r²SCAN + T-matrix and Boltzmann transport gives Sb on C's site in 3C-SiC [F-43m] (charge +1, no free-carrier scattering, 1e20 defects/cm³) (remark: this method missed its lab check on dopants that give free carriers; the defect's scattering is probably a little low; may not be converged in the phonon mesh) a κL at 200 K of 234 W m-1 K-1, a κL at 400 K of 150 W m-1 K-1 and a κL at 600 K of 112 W m-1 K-1.